AuSbF6 (space group Fm-3m), free holes
functional: HSE06 + SOC
(PF/τ)_max (300 K): 27 ×10¹⁰ W/(m K² s)
(PF/τ)_max (600 K): 30 ×10¹⁰ W/(m K² s)
(PF/τ)_max (900 K): 28 ×10¹⁰ W/(m K² s)

AlIr5Mg2B2 (space group P4/mbm)
functional: r²SCAN + SOC
remark: The undoped crystal's own electrons and holes change the coefficient by 10 μV/K or more up to 10²¹ per cm³ at 300 K, up to 10²¹ at 600 K and up to 10²¹ at 900 K, and the second set's often at heavier doping and lower temperature too. Those values hang on the overlap, and on giving electrons and holes the same relaxation time. r2SCAN can close a real gap
intrinsic carrier concentration n_i at room temperature: 6.6e+21 cm^-3
intrinsic carrier concentration n_i at T = 600 K: 6.6e+21 cm^-3
intrinsic carrier concentration n_i at T = 900 K: 6.6e+21 cm^-3

Gd2NBr3 (space group P-1)
functional: r²SCAN+rVV10 and HSE06
clamped-ion dielectric permittivity ε(∞): 4.12
phonon contribution to the static permittivity: 6.36
n: 2.03
birefringence: 0.103
reflectance R (hν < E_g): 0.116
electronic polarizability α_e: 19.3 Å³ per formula unit

MnGeO (space group Imm2), at 300 K
functional: DFT (r2SCAN)
ω at 50% κ_ph accumulation: 62 cm⁻¹
ω at 90% κ_ph accumulation: 217 cm⁻¹